Calculated properties

Q: What does PBE0-D3(BJ) give for the gas-phase reaction [B(iBu)3]2 → 2 B(iBu)3 (remark: not checked against measurements; the dimer is a loose pair)?
A: The dissociation enthalpy ΔH at 298 K is 28.8 kJ/mol and the reaction entropy at a temperature of 298 K and a pressure of 1 bar is 179 J/(mol K).

Q: What does r2SCAN-D4//ωB97X-D3(BJ) give for the RhBr + O⁻ channel of DEA to gaseous RhOBr (remark: not checked against measurements)?
A: The thermochemical threshold at 0 K is 2.80 eV.